{"compound": "Si termination of MnP-type NiSi(001) with atomic H adsorbed at a coverage of one atom per cell", "system": "terminated with the top layer 0.59 Å above the next ((Ni)) layer, surface cell area 103 Å²", "method": "r²SCAN + Boltzmann transport", "remark": "this method missed its lab check on pure metals; the bare face reconstructs in this cell", "surface diffuseness 1 − p (0 = fully specular)": 0.478, "(ρ_film − ρ0)·t/2 for a thick film with two identical surfaces, averaged over current directions [μΩ cm nm]": 8.45, "excess resistivity × film thickness per surface, thick-film limit, for current flow along [010] [μΩ cm nm]": 10.16, "excess resistivity × film thickness per surface, thick-film limit, for current flow along [100] [μΩ cm nm]": 6.72, "defect cross-section for diffuse scattering [Å²]": 5.3, "increase in ρt over the clean surface, normalized to 1 defect per nm² [μΩ cm nm]": 0.94}
{"compound": "polar Pca2₁ ZrO2 containing Ni on 9.38% of cation sites together with compensating O-site vacancies on 4.69% of O sites", "system": "stress-free, one Zr29Ni3O61 SQS, homogeneous ferroelectric reversal, oxygen shifting across the cation planes via the Pbcm phase", "method": "HSE06 on r²SCAN+rVV10 geometries", "theoretical electronic band gap (at the transition state) [eV]": 4.19}
{"compound": "aqueous cleavage of the Sn-O bond of Sn(OH)3-OIn(OH)2(H2O) (a cluster model of an oxide of In, Ga, Zn or Sn, such as IGZO or ITO) by H3PO4", "system": "3 added explicit waters, c(etchant) = 1 mol/L, via initial addition of the new group to the metal", "method": "ωB97M-V/SMD//B3LYP-D4", "remark": "this method missed its lab check; the metal has fewer neighbors than in many solids, so may react far more easily than its film; the metal may hold too few waters; ωB97M-V's barriers on metals are below measured ones; forms with a further bridge, which can be much lower, were left out", "largest free energy barrier at 25 °C measured from the reactants or any preceding minimum [kJ/mol]": 68.4, "log10 of the per-bond transition state theory rate in s⁻¹ at 25 °C in 1 M etchant": 0.8}
{"compound": "interstitial C near the interface of SiO2 on 4H-SiC(11-20)", "system": "0.9 Å into the amorphous SiO2 from interface 1, bonded to 1 C + 2 Si at charge +2, bonded to 1 C + 2 Si at charge -2, Fermi level at the VBM of 4H-SiC, against graphite", "method": "r²SCAN", "remark": "one site in one model; includes a wider rearrangement of the stack; the defect moves or rebonds away from this site; not checked against measurements", "formation energy for a defect charge of -1 [eV]": 6.00}
{"compound": "non-crystalline Si3N4 with 4.3 surface NH2 and 4.3 surface NH per square nanometer", "system": "HfCl4 adsorbed on a full inhibitor layer of 1,2,4-triazole (bound by triazole + NH2* → C2H2N3* + NH3; 3.4 per nm²), less one molecule per cell,, 1.16 nm² periodic slab, gas held at 10 Pa", "method": "transition-state theory on optB88-vdW//r²SCAN+rVV10", "remark": "not checked against measurements; one patch of a glass that a learned potential made; the slab has a lower form; with estimated vibrations", "common logarithm of the fraction of sites occupied by the intact molecule at equilibrium at 250 °C, disregarding reactions": 0.0}
{"compound": "ligand exchange reaction [Zn(H2O)6]²⁺ + NH2OH → [Zn(NH2OH)(H2O)5]²⁺ + H2O in water", "system": "ligand, in any protonation state: hydroxylamine", "method": "ωB97M-V/SMD//B3LYP-D4 with no outer waters", "remark": "this method missed its lab check; the method's mean absolute error on like measurements is 8.1 log units; a structure keeps a stray imaginary mode", "log10 of the stability constant at 25 °C": 1.2, "standard reaction free energy ΔG° at 25 °C [kJ/mol]": -7.1}
{"compound": "Ru", "space_group": "P63/mmc", "system": "free-standing 1.15 nm diameter [10-10] nanowire, 36 atoms per repeat, 300 K, current along the wire", "method": "PBEsol on rescaled r²SCAN geometries", "remark": "not checked against measurements; functionals differ widely on its moments", "ballistic conductance [G₀]": 7.71, "Sharvin conductance per unit area [×10¹⁵ S/m²]": 0.581, "ballistic conductance per unit area relative to bulk": 0.410, "electrical conductivity normalized to the bulk value for the same constant relaxation time": 0.110, "majority-spin fraction of the ballistic conductance [%]": 45}
{"compound": "Si adatom on Pt2Si(110) (I4/mmm phase, Si-terminated)", "system": "ideal surface with the energetically preferred termination", "method": "r²SCAN", "remark": "not checked against measurements", "300 °C effective formation energy referred to the bulk crystal at stoichiometry [eV]": 1.72}
{"compound": "indium gallium oxide (amorphous, 3 In per 1 Ga)", "system": "O atom (bonded to 4 In; 3.85 Å from the defect) at an O vacancy (charge +2; the missing O was bonded to 2 In and 2 Ga; nearest metals In at 2.2 Å, Ga at 2.4 Å, In at 2.5 Å, Ga at 2.6 Å and Ga at 3.4 Å)", "method": "HSE06 on r²SCAN geometries", "remark": "such values missed their lab check; a learned potential made the glass; includes a lasting rearrangement of the glass", "¹⁷O quadrupolar coupling constant C_Q [MHz]": -1.62}
{"compound": "bare α-Al2O3(1-102)", "method": "HSE06 ΔSCF on r²SCAN+rVV10 geometries", "O 1s binding energy (interior line, about 4 Å deep, referenced to the vacuum level, calibrated to one measured line) [eV]": 535.91}
{"compound": "the Ni vacancy on Al/Ni-terminated CsCl-type NiAl(110)", "system": "ideal cut", "method": "r²SCAN + transition-state theory with r²SCAN vibrations", "remark": "this method missed its lab check on pure metals' adatoms", "log10 of the defect diffusion coefficient in cm²/s at 300 °C perpendicular to [001]": -18.3, "log10 of the surface-layer thickness–diffusivity product for mass transport (δD, cm^3 s^-1), 100 °C, across [001], at exact stoichiometry": -44.9, "log10 of the surface-layer thickness–diffusivity product for mass transport (δD, cm^3 s^-1), 300 °C, across [001], at exact stoichiometry": -32.5, "log10 of the surface-layer thickness–diffusivity product for mass transport (δD, cm^3 s^-1), 400 °C, across [001], at exact stoichiometry": -29.1}
{"compound": "gaseous MgH(iPr)", "system": "name: hydrido(isopropyl)magnesium", "method": "PBE0-D3(BJ)//ωB97X-D3(BJ)", "remark": "not checked against measurements", "vertical IE [eV]": 8.00, "adiabatic ionization potential [eV]": 7.39, "electron affinity (adiabatic) [eV]": 0.29, "vertical photodetachment energy of the anion [eV]": 0.71}
{"compound": "hybrid organosilica glass (SiCOH) with CH2 substituted for one in four bridging oxygens (simulation cell Si32C16O48H32)", "system": "reaction Si-O + H2O → Si-OH + H-O of one molecule with one Si-O bond, for one 1.63 Å Si–O bond chosen for its low-energy transition state, attacked Si coordinated by 4 O, leaving O by 2 Si, Si–O–Si angle 134°", "method": "r²SCAN on r²SCAN+rVV10 geometries", "remark": "not checked against measurements; the glass is a bond-switching model", "pre-reactive complex energy relative to the separated reactants (free molecule and empty glass) [eV]": -0.37}
{"compound": "the aqueous cleavage of the Ge-Cl bond of Ge(OH)3-Cl by HF", "system": "3 further explicit waters, etchant at 1 mol/L, associative path", "method": "DLPNO-CCSD(T)/CBS//B3LYP-D4 plus ωB97M-V/SMD solvation", "remark": "this method missed its lab check; the change with temperature is unreliable", "log10 of the per-bond transition state theory rate in s⁻¹ at 80 °C in 1 M etchant": 4.5}
{"compound": "amorphous InGaZnO4", "system": "O atom (bonded to 1 Ga and 2 Zn; to 1 In, 1 Ga and 2 Zn without the defect; 3.34 Å from the defect) at an O vacancy holding one H (charge +1; as H on metal; the missing O was bonded to 2 Ga and 1 Zn; nearest metals Zn at 2.2 Å, Ga at 2.2 Å, Ga at 2.4 Å, Zn at 2.8 Å and Ga at 3.2 Å)", "method": "r²SCAN", "remark": "not checked against measurements; a learned potential made the glass; without the cell's charged background, about 0.2 eV higher per unit of positive charge; with the core hole its sign may differ", "ΔEB(O 1s, initial state) with respect to the pristine-film O average [eV]": 0.04, "ΔEB(O 1s, initial state) with respect to the same site in the defect-free cell [eV]": -0.30}
{"compound": "diamond C(111):H surface (one H per top-layer C)", "system": "band of the antisymmetric Mo-O stretch of O bonded to Mo (one mode per cell) at the reacting site after the step C-H* + MoO2Cl2 → C-MoO2Cl* + HCl, A_cell = 0.9 nm²", "method": "r²SCAN+rVV10", "remark": "the product may have lower forms", "mean bond distance of the stretching bonds [Å]": 1.684, "axial component of the bond's Cartesian interatomic force constant [eV/Å²]": 49.3}
{"compound": "isolated Ca⁰–Ca⁰ atom pair", "system": "lowest of the calculated electronic states", "method": "scalar-relativistic r²SCAN", "energy separation of the two lowest-lying electronic configurations found at an internuclear distance of 2 Å [eV]": 0.75, "energy separation of the two lowest-lying electronic configurations found at an internuclear distance of 2.2 Å [eV]": 0.58, "energy separation of the two lowest-lying electronic configurations found at an internuclear distance of 2.4 Å [eV]": 0.48, "energy separation of the two lowest-lying electronic configurations found at an internuclear distance of 2.6 Å [eV]": 0.17, "energy separation of the two lowest-lying electronic configurations found at an internuclear distance of 2.8 Å [eV]": 0.14, "energy separation of the two lowest-lying electronic configurations found at an internuclear distance of 3 Å [eV]": 0.41}
{"compound": "clean m-HfO2(-111)", "system": "surface Hf atom (bonded to 6 O, and to Cl of the adsorbate; 1.4 Å below the adsorbate-free surface's top heavy atom; one of 3 alike) beside intact adsorbed TiCl4, adsorbed at an areal density of 0.76/nm²", "method": "r²SCAN ΔSCF on r²SCAN+rVV10 geometries", "remark": "its lab check passed, but had no case like this; its calibration, in a metal, may not carry over; less sure for a transition metal in a compound", "binding energy Eb of the hafnium 4f7/2 level with respect to the vacuum level of the surface without adsorbates (calibrated to one measured line) [eV]": 21.71}
{"compound": "interstitial O atom in the vicinity of the a-HfO2/a-InGaZn4O7 interface", "system": "3.1 Å into the amorphous InGaZn4O7 from interface 1, bonded to 1 Ga + 1 In + 2 Zn at charge 0, bonded to 1 Ga + 1 In + 2 Zn at charge -2", "method": "HISS", "remark": "one site in one model; the glass itself may hold the carrier; includes a wider rearrangement of the stack; the same calculation in HSE06 missed its lab check", "thermodynamic transition level ε(0/-2) relative to the valence band maximum of amorphous InGaZn4O7 [eV]": 2.50}
{"compound": "Si", "system": "substitutional Pd, charge -1, spin 1/2, about C1 symmetry, nucleus: Si with 4 Si at 2.35 to 2.38 Å, 3.67 Å from the atom with the most spin, mean of 2 alike", "method": "r²SCAN on HSE06 geometries", "remark": "not the lowest state that a search found; the ground state is unsure", "integrated spin magnetization in the atom's Voronoi volume [electrons]": 0.021}
{"compound": "amorphous Al2O3 on ZnO(11-20)", "system": "Al atom (bonded to 4 O at 1.77 to 1.81 Å; 5.6 Å into the amorphous Al2O3 from the interface) in a stack", "method": "PBEsol ΔSCF on HSE06 geometries", "remark": "atoms' shifts narrowly missed their lab check; one small model of the interface; the frozen core made Al's shifts 12% off in test molecules", "aluminum 2p binding energy minus its average over the interior of the amorphous Al2O3 layer [eV]": 0.34, "initial-state component of the aluminum 2p chemical shift from the mean peak position inside the amorphous Al2O3 [eV]": 0.31, "Al 2p final-state shift vs. the mean BE inside the a-Al2O3 layer [eV]": 0.03}
{"compound": "reaction Ti(N(CH3)2)4(g) + 3 Al(CH3)3(g) + 5/2 H2(g) → Al3Ti(s) + 4 CH3NCH2(g) + 9 CH4(g)", "method": "optB88-vdW//rev-vdW-DF2", "remark": "this method missed its lab check, putting depositions too far uphill", "ΔE_elec of reaction [eV]": -0.35, "reaction Gibbs energy at 200 °C with all gaseous species at partial pressures of 1 bar [eV]": -3.59, "reaction Gibbs energy at 300 °C with all gaseous species at partial pressures of 1 bar [eV]": -4.28, "reaction Gibbs energy at 400 °C with all gaseous species at partial pressures of 1 bar [eV]": -4.95}
{"compound": "α-cristobalite SiO2(101) with 4.9 Q3 silanols (single Si-OH) per nm²", "system": "reaction Hf-O-H* + HfCl4 → Hf-O-HfCl3* + HCl (next cycle's ligand exchange; following O-H* + HfCl4 → O-HfCl3* + HCl and then O-HfCl3* + H2O → O-HfCl2(OH)* + HCl and then O-HfCl2(OH)* + H2O → O-HfCl(OH)2* + HCl and then O-HfCl(OH)2* + H2O → O-Hf(OH)3* + HCl; the grafted Hf is bonded to one O and one OH of the surface), lateral cell area of 1.63 nm²", "method": "transition-state theory on RPBE//r²SCAN+rVV10", "remark": "r2SCAN+rVV10 missed its lab check on barriers; a lower path may exist", "log10 of the rate coefficient in s⁻¹ for crossing the barrier out of the adsorbed state at 100 °C": -1.1, "log10 of the rate coefficient in s⁻¹ for crossing the barrier out of the adsorbed state at 200 °C": 2.0, "log10 of the rate coefficient in s⁻¹ for crossing the barrier out of the adsorbed state at 300 °C": 3.9, "log10 of the rate coefficient in s⁻¹ for crossing the barrier out of the adsorbed state at 400 °C": 5.3}
{"compound": "amorphous 2:1:1 indium-gallium-zinc oxide", "system": "O atom (bonded to 3 In and 1 Ga at 1.94 to 2.27 Å), defect-free quenched configuration #6", "method": "r²SCAN", "remark": "such values missed their lab check; a learned potential made the glass", "¹⁷O quadrupolar coupling constant C_Q [MHz]": -2.36, "EFG tensor asymmetry": 0.64}
{"compound": "Cu(111) (clean) vs. a-Al2O3 (7.2 OH nm⁻²)", "system": "initial uptake of Hf(NO3)4 with no inhibitor, precursor partial pressure 10 Pa", "method": "transition-state theory on optB88-vdW//r²SCAN+rVV10 (no better than guessing on published processes)", "remark": "r2SCAN+rVV10 missed its lab check on sticking probabilities; first steps on ideal surfaces, not a film's selectivity; one patch of a glass that a learned potential made; the slab has a lower form; this approach missed its lab check on selectivity; uptake on Al2O3 may be too high; uptake on Cu(111) may be too high", "log10(R_Cu(111)/R_Al2O3) for uptake at 150 °C": 0.0, "log10(R_Cu(111)/R_Al2O3) for uptake at 250 °C": 0.0, "log10(R_Cu(111)/R_Al2O3) for uptake at 350 °C": 0.0}
{"compound": "Nb3Al2N", "space_group": "No. 213", "system": "r²SCAN geometry", "method": "r²SCAN + Boltzmann transport with a constant relaxation time", "remark": "this method missed its lab check on Hall coefficients for a constant mean free path", "low-field Hall coefficient R0 at T = 295 K [×10⁻¹⁰ m³/C]": 2.76}
{"compound": "an O vacancy with added 2 H near the interface of amorphous Al2O3 on amorphous InGaZnO4", "system": "0.4 Å into the amorphous Al2O3 from interface 2", "method": "HISS", "remark": "one site in one model; includes a wider rearrangement of the stack; an unsure charge correction; a lower structure may be missing; not checked against measurements", "E_bind(2 H) referenced to free atoms, positive for binding, q = +2 for both initial and final states [eV]": 5.15, "energy released on binding 2 free H atoms, for EF = E_CBM of amorphous InGaZnO4 [eV]": 5.15}
{"compound": "gas-phase reaction Ru(chd)(CO)2 + Si(OH)(OSiH3)3 → RuH(OSi(OSiH3)3)(chd)(CO)2", "system": "second reactant: a molecular model of a lone silanol; surface modeled: silica; chd: 1,3-cyclohexadiene", "method": "r²SCAN-D4//ωB97X-D3(BJ)", "remark": "not checked against measurements; the path may end in a higher isomer of the product", "298 K reaction enthalpy [kJ/mol]": -42.7}
{"compound": "gas-phase electron-impact dissociative ionization e + TaCl5(AsH3) → TaCl5⁺ + AsH3 + 2e", "method": "r²SCAN-D4//ωB97X-D3(BJ)", "remark": "not checked against measurements", "reaction threshold energy from thermochemistry at 0 K [eV]": 10.50}
{"compound": "wurtzite-type GaN with strontium substituted on 16.7% and germanium on 16.7% of the cation sites", "system": "zero stress, one Ga32Sr8Ge8N48 special quasirandom structure (SQS), single-domain", "method": "LDA", "remark": "not checked against measurements; linear only in small strains", "elastic tensor component C11 [GPa]": 254, "elastic tensor component C12 [GPa]": 115, "elastic tensor component C13 [GPa]": 89, "elastic tensor component C33 [GPa]": 262, "elastic tensor component C44 [GPa]": 66}
{"compound": "amorphous gallium zinc oxide (Ga:Zn = 5:1 in atomic ratio) with interstitial hydrogen", "system": "174-atom model no. 7", "method": "HSE06", "remark": "a learned potential made the glass; not checked against measurements; the RPA puts such levels lower in energy", "conduction band minimum minus the (+1/-1) transition level from the lowest formation energy over sites in each charge state (only the hydride included for -1) [eV]": -0.33, "EC − ε(+1/-1) with each charge state at its lowest-energy site [eV]": -0.09}
{"compound": "dissociation of adsorbed BHCl2 into adsorbed BCl2 and H on Mo(321)", "method": "harmonic transition-state theory on optB88-vdW//rev-vdW-DF2", "remark": "the same calculation in rev-vdW-DF2 missed its lab check on barriers; a reactant or product has no intact minimum", "log10(kf/s⁻¹) at 200 °C": 8.1, "log10(kf/s⁻¹) at 300 °C": 9.1, "log10(kf/s⁻¹) at 400 °C": 9.8, "log10 of the reaction probability per incident gas molecule at 300 °C": 0.0}